First-principles data

As2In6P3Sb (P31m, no. 157), (0001)-plane biaxial strain: -2% | PET-MAD-S 1.6 (machine-learned potential) | volume: 27.2 Å3/atom